Simulation summary

| compound | symmetry | case | theory | remark | result |
|---|---|---|---|---|---|
| a-InGaZnO$_4$ (cooling rate 3 K/ps) | - | O atom (bonded to 1 In, 1 Ga and 1 Zn; 3.10 Å from the defect) at an O vacancy (charge 0; the missing O was bonded to 1 In, 1 Ga and 2 Zn; nearest metals Ga at 1.5 Å, Zn at 1.5 Å, In at 2.2 Å, Zn at 2.5 Å and Zn at 3.6 Å) | r2SCAN | not checked against measurements; a learned potential made the glass; with the core hole its sign may differ | initial-state O 1s binding energy relative to the average for oxygen in the defect-free film -0.64 eV; initial-state ΔBE(O 1s) vs. the same atom without the defect 0.02 eV |
| polar orthorhombic (Pca21) ZrO2 with Sr on 3.12% of the cation sites and compensating vacancies on 1.56% of the O sites | - | stress-free, one quasi-random Zr31SrO63 cell | r2SCAN | - | mean static dielectric constant at fixed strain 26.0; static dielectric constant along the long a axis at fixed strain 22.2; strain-clamped static dielectric constant ε$_{bb}$ 27.4; static dielectric constant along the polar c axis at fixed strain 28.5 |
| initially clean m-ZrO$_2$($\bar{1}$11) with substitutional S_O at an areal density of 0.8 nm⁻² | - | reaction O(surface) + H2S(g) → S(surface) + H2O(g), surface area of 1.33 nm² per cell | r2SCAN+rVV10 | not checked against measurements | mean energy of reaction for building up this coverage from zero -0.47 eV |
| BPSG oxide with atomic ratios B/Si = 3/14 and P/Si = 2/14 (simulation cell Si$_{28}$B$_6$P$_4$O$_{75}$) | - | one triplet O2 molecule, at one cell's bottleneck, in a ring of 4 Si, 1 B, 2 P and 7 O atoms, centred 1.82 Å from the nearest atom of the undisturbed glass, closest contact O to O 2.43 Å, at the transition state | r2SCAN+rVV10 | the glass is a bond-switching model; the search can miss sites where the gas takes an electron or reacts | maximum guest harmonic frequency in the frozen-host approximation 1600 cm⁻¹; rigid-host harmonic frequency ω of guest mode 2 (in descending order of frequency) 290 cm⁻¹; 3rd highest harmonic frequency of the guest (host atoms fixed) 260 cm⁻¹; 4th largest harmonic wavenumber of the guest species with the host immobilized 220 cm⁻¹; 5th largest harmonic wavenumber of the guest species with the host immobilized 190 cm⁻¹ |
| 4H-SiC | - | vacancy–P defect pair (VC–PC), 4H polytype, charge +2, spin 1/2, on the quasi-cubic site of C and the quasi-cubic site of C, about C1 symmetry, nucleus: Si with 3 C at 1.87 to 1.91 Å and 1 Si at 2.63 Å, 3.31 Å from the atom with the most spin | HSE06 | - | atomic spin population (Voronoi partitioning) 0.077 electrons; spin-up minus spin-down s occupation in the atom's PAW sphere 0.003 electrons; net p-electron spin within the atom's projector augmented-wave sphere 0.020 electrons; d contribution to the site's PAW-sphere spin magnetisation 0.012 electrons |
| bare Ru(0001) | - | reaction Hf(OtBu)4 → C16H35HfO4* + H* (by C-H scission; Hf(OtBu)4 = tetrakis(tert-butoxo)hafnium) at a full inhibitor layer of 3-hexyne (bound by hexyne → C6H9* + ½ H2; 3.2 per nm²), less one molecule per cell,, 1.57 nm² cell, gas at 10 Pa | transition-state theory on r2SCAN+rVV10 | not checked against measurements; assumes that the H is carried off; with estimated vibrations | log10(r$_{net}$ / s⁻¹) per site at 150 °C, competing reactions neglected -10.6; log10(r$_{net}$ / s⁻¹) per site at 250 °C, competing reactions neglected -9.7; log10(r$_{net}$ / s⁻¹) per site at 350 °C, competing reactions neglected -9.0 |
| α-Al$_2$O$_3$ | R$\bar{3}$c | H–Si defect pair ($\mathrm{H_{i}}$–$\mathrm{Si_{Al}}$), minimum-energy configuration at every charge state | DD-r2SCAN | the pair may not be bound; not checked against measurements | lowest principal elastic dipole moment at charge +2 and E$_F$ = E$_v$ (positive sign: defect expands the lattice) -6.8 eV; middle of the three eigenvalues of the elastic dipole P, charge state q = +2, Fermi level pinned at the VBM, P > 0 for expansion -2.7 eV; maximum principal elastic dipole, charge +2, E$_F$ − E$_{VBM}$ = 0 (positive for expansion) 14.4 eV |
| the reaction SiHCl* → SiCl* + H* on Si-terminated CoSi2(111) | - | - | harmonic transition-state theory on RPBE//rev-vdW-DF2 | - | base-10 logarithm of the forward reaction rate constant in s⁻¹ at 200 °C 4.7; base-10 logarithm of the forward reaction rate constant in s⁻¹ at 300 °C 6.2; base-10 logarithm of the forward reaction rate constant in s⁻¹ at 400 °C 7.3; log10 k$_b$ (s⁻¹ per site, unit coverages) at 300 °C 3.9 |
| cubic Ga1 P1 | F$\bar{4}$3m | shear displacement of 1/6[11$\bar{2}$] across the (111) slip plane, glide-set slip | LDA on r2SCAN geometries | not checked against measurements | unstable SFE with out-of-plane relaxation only 1479 mJ/m²; generalized stacking fault energy (GSFE) at the end of the slip path, relaxed only normal to the fault plane 40.5 mJ/m² |
| polar orthorhombic (Pca21) Hf$_{0.5}$Zr$_{0.5}$O$_2$ with Y on 6.25% of the cation sites and compensating vacancies on 1.56% of the O sites | - | (001) film, -1% biaxial strain, Hf$_{15}$Zr$_{15}$Y$_2$O$_{63}$ SQS cell, single domain, axis 1 = long axis, axis 3 ∥ P (fluorite reference) | r2SCAN+rVV10 | not checked against measurements | elastic stiffness C$_{11}$ 409 GPa; elastic stiffness C$_{22}$ 391 GPa; elastic stiffness C$_{33}$ 397 GPa; elastic stiffness C$_{23}$ 137 GPa; elastic stiffness C$_{13}$ 130 GPa; elastic stiffness C$_{12}$ 175 GPa |
| gas-phase dissociation ZnEt(NEt2) → ZnEt + NEt2 | - | - | ωB97M-V//ωB97X-D3(BJ) | not checked against measurements | bond cleavage energy at 0 K 3.01 eV |
| defect complex V_O + 2 H near the heterointerface of an amorphous SiO$_2$ film on amorphous InGaZnO$_4$ | - | in the amorphous InGaZnO$_4$, 0.7 Å away from interface 2 | r2SCAN | one site in one model; a lower structure may be missing; the passivant doesn't stay bonded at the defect; includes a wider rearrangement of the stack; an unsure charge correction; its depth differs with its charge; not checked against measurements | energy released on binding 2 free H atoms, for E$_F$ = E$_{VBM}$ of amorphous InGaZnO$_4$ 9.19 eV; E$_{bind}$(2 H) referenced to free atoms, positive for binding, at E$_F$ = midgap of a-InGaZnO$_4$ 7.68 eV; energy released on binding 2 free H atoms, for E$_F$ = E$_{CBM}$ of amorphous InGaZnO$_4$ 6.17 eV |
| NiF(ads) on the mixed Ni–Si termination of NiSi(010) (unit cell edges b < a < c) | - | - | rev-vdW-DF2 | - | minimum adsorbate–surface Ni–Si distance 2.18 Å; minimum Ni-Ni bond length between adsorbate and surface 2.46 Å; minimum adsorbate–surface F–Ni distance 2.04 Å; Ni–F bond length in the adsorbate 1.89 Å |
| wurtzite Al0.75Sc0.25N with La on 2.08% of the cation sites | - | stress-free, one quasi-random Al35Sc12LaN48 cell | r2SCAN+rVV10 | this method missed its lab check | electromechanical coupling coefficient k_t² 15.1 % |
| grain-boundary S in bcc Mo (Σ5 (001) twist) | - | interstitial segregant, 1.01 atoms/nm² of boundary | r2SCAN + Landauer transport | this method missed its lab check on pure metals' clean boundaries; may not be converged | excess specific resistance relative to the clean boundary 0.070 fΩ m²; resistance–area product (RA) 1.19 fΩ m²; R̄ 59.5 %; Landauer–Büttiker conductance per unit area 0.5007 ×10¹⁵ S/m² |
| gaseous Ta(NMe2) | - | name: (dimethylamido)tantalum | ωB97M-V//ωB97X-D3(BJ) | not checked against measurements; not a one-electron transition, so may not be a spectrum's first strong band | ionisation energy (vertical) 6.73 eV |
| slab model of the monoclinic HfO$_2$ ($\bar{1}$01) surface (P21/c, free-standing, 8 cation layers) | - | each face with 3 extra O in peroxide form per 35 Å² surface cell | r2SCAN+rVV10 | not checked against measurements; the k-mesh can miss a band edge | mean ionization potential (IP) of the top and bottom surfaces 7.48 eV; χ (mean of both faces) 3.92 eV; theoretical energy gap (counting any surface states) 3.6 eV |
| reaction 1/2 Ru(s) + N2O(g) → 1/2 RuO2(s) + N2(g) | - | - | RPBE//rev-vdW-DF2 | not checked against measurements | electronic reaction energy ΔE$_r$ -1.65 eV; thermodynamic driving force as ΔG of reaction at 200 °C, each gas at 1 bar -1.60 eV; thermodynamic driving force as ΔG of reaction at 300 °C, each gas at 1 bar -1.58 eV; thermodynamic driving force as ΔG of reaction at 400 °C, each gas at 1 bar -1.56 eV |
| gaseous InCl2 | - | name: indium dichloride | binary-encounter-Bethe (BEB) theory on Hartree-Fock orbitals with an ωB97M-V threshold | not checked against measurements | total electron-impact ionization cross section at 10 eV 0.0906 Å²; total electron-impact ionization cross section at 12 eV 0.298 Å²; total electron-impact ionization cross section at 15 eV 1.65 Å²; total electron-impact ionization cross section at 20 eV 4.19 Å²; total electron-impact ionization cross section at 30 eV 7.16 Å²; total electron-impact ionization cross section at 50 eV 9.62 Å² |
| cubic Al3 Sc1 | Pm$\bar{3}$m | freestanding 0.61-nm-diameter nanowire oriented along the [111] direction, 12 atoms per unit cell, composition Al$_9$Sc$_3$ | PBEsol on rescaled r2SCAN geometries | this method missed its lab check on elements' work functions | Φ 3.89 eV |
| gaseous NbOCl2⁻ | - | triplet, anion of: dichlorooxoniobium | PBE0-D3(BJ)//ωB97X-D3(BJ) | the singlet is spin-contaminated, so the true gap may differ much; a ground state's spin is unsure | relative electronic energy of the singlet (triplet = 0) 0.19 eV |
| gas-phase oxidative addition WCp2 + HCl → WHCp2Cl | - | - | PBE0-D3(BJ)//ωB97X-D3(BJ) | the same calculation in ωB97M-V missed its lab check on activation energies; strong spin-orbit coupling is left out | activation enthalpy at 298 K relative to the separated reactants on the triplet surface -27.4 kJ mol⁻¹ |
| isolated neutral N–Cs diatomic system | - | lowest-energy state found, classical scattering from the repulsive branch, as a function of c.m. collision energy | scalar-relativistic r2SCAN | not checked against measurements | momentum-transport cross section for collisions at 100 eV 3.13 Å²; momentum-transport cross section for collisions at 300 eV 1.84 Å²; momentum-transport cross section for collisions at 1000 eV 0.875 Å²; momentum-transport cross section for collisions at 3000 eV 0.391 Å² |
| layered hexagonal phase of AlN with a scandium cation fraction of 25%, constrained to stay flat | - | in-plane cell vectors of the wurtzite phase's (0001) plane scaled by -1% biaxial strain, one special quasi-random Al$_{36}$Sc$_{12}$N$_{48}$ cell | r2SCAN | not checked against measurements | a-axis length 3.191 Å; cell length c 4.533 Å |
| model SiOCH: methylated a-SiO$_2$, 2.8 Si-CH$_3$ nm⁻², 1.4 OH nm⁻² | - | reaction OH* + BuNH2 → C4H10N* + H2O (BuNH2 = butylamine), 10 Pa gas pressure, 1.45 nm² cell | transition-state theory on ωB97M-V//r2SCAN+rVV10 | not checked against measurements; one patch of a glass that a learned potential made; the slab may have a lower form | Arrhenius activation energy for product desorption into the gas phase at 250 °C 0.28 eV; log10 of the desorption rate constant of the gaseous product in s⁻¹ at 250 °C 12.3 |
| asymmetric 52.2° grain boundary (5 -11 3)/(-5 -9 7) (Σ31) in fcc Al | - | - | r2SCAN | not checked against measurements; sensitive to the k-points | GB energy 0.59 J m⁻² |
| the gas-phase reaction HfCpCl3 + Si(OH)(OSiH3)3 → HfCp(OH)Cl2 + SiCl(OSiH3)3 | - | second reactant: a molecular model of a lone silanol; surface modeled: silica | r2SCAN-D4//ωB97X-D3(BJ) | not checked against measurements; the saddle lies below the separated products; another of the model's groups binds in the highest saddle, which may lie too low | enthalpy of the singlet transition state relative to the separated reactants at 298 K 37.4 kJ mol⁻¹ |
| the gas-phase dissociative electron attachment e⁻ + GaMe2(NEtMe) → GaMe(NEtMe) + CH3⁻ | - | - | B2GP-PLYP-D3(BJ)//ωB97X-D3(BJ) | not checked against measurements | reaction threshold energy from thermochemistry at 0 K 3.28 eV |
| O$_2$/β-Si$_3$N$_4$(0001) adsorption system with site densities of 6.0 per nm² for NH$_2$ and 6.0 per nm² for NH | - | adsorbed without dissociation, 0.67/nm² | RPBE-D3//r2SCAN+rVV10 | not checked against measurements | electronic adsorption energy ΔE$_{ads}$, exothermic negative -0.10 eV |
| FeSi-type PdGa | - | structure optimized with r2SCAN | HSE06 + Boltzmann transport with a constant relaxation time | the same calculation in r2SCAN missed its lab check on Hall coefficients for a constant mean free path | ordinary Hall effect (OHE) coefficient at 295 K (weak field, negative for electrons) 2.90 ×10⁻¹⁰ m³/C |
| Sc4BCl6 | Pbam | r2SCAN structure, axes c < a < b | LAK | - | ballistic-limit conductance per cross-sectional area, current crossing the (001) plane 0.246 ×10¹⁵ S/m²; ballistic-limit conductance per cross-sectional area, current crossing the (100) plane 0.0360 ×10¹⁵ S/m²; ballistic-limit conductance per cross-sectional area, current crossing the (010) plane 0.0386 ×10¹⁵ S/m²; ballistic-limit conductance per cross-sectional area, current crossing the (110) plane 0.0410 ×10¹⁵ S/m²; ballistic-limit conductance per cross-sectional area, current crossing the (101) plane 0.236 ×10¹⁵ S/m²; ballistic-limit conductance per cross-sectional area, current crossing the (011) plane 0.237 ×10¹⁵ S/m² |
| anatase TiO$_2$ | - | Sn-on-Ti substitution (SnTi), minimum-energy configuration at every charge state | DD-r2SCAN | not checked against measurements | defect relaxation volume for q = 0 7.1 Å^3; strain derivative of the formation energy in charge state 0 under tensile biaxial strain in the (001) plane -57 meV/%; strain derivative of the defect formation energy under uniaxial tension along [100], charge state 0 -23 meV/% |